## Ba2HfZrO6 (space group P4/mmm), -1.6% biaxial strain in the (001) plane
r²SCAN results
remark: without LO-TO splitting
maximum zone-center phonon frequency (no LO-TO splitting): 841 cm^-1

## Ti4Ru (space group No. 87)
HSE06 results
remark: without LO-TO splitting
maximum zone-center phonon frequency (no LO-TO splitting): 310 cm^-1

## MgBiSbF12 (space group No. 1), under biaxial strain of -1.5% in the (001) plane
HSE06+D3(BJ) results
remark: without LO-TO splitting
maximum zone-center phonon frequency (no LO-TO splitting): 712 cm^-1

## Ag2ZrCl6 (space group R-3), -1% biaxial strain in the (0001) plane
PET-MAD-S 1.6+D3(BJ) (machine-learned potential) results
remark: without LO-TO splitting
maximum zone-center phonon frequency (no LO-TO splitting): 323 cm^-1

## LaSnSbS6 (space group P312)
PBEsol results
remark: without LO-TO splitting
maximum zone-center phonon frequency (no LO-TO splitting): 331 cm^-1

## Be2Zn3SSe4 (space group No. 160), pressure: 4 GPa
r²SCAN results
remark: without LO-TO splitting
maximum zone-center phonon frequency (no LO-TO splitting): 576 cm^-1

## Ca2PdO4 (space group No. 65)
r²SCAN results
remark: without LO-TO splitting
maximum zone-center phonon frequency (no LO-TO splitting): 534 cm^-1

## Ni2AuSn2 (space group No. 156)
HSE12 results
remark: without LO-TO splitting
maximum zone-center phonon frequency (no LO-TO splitting): 241 cm^-1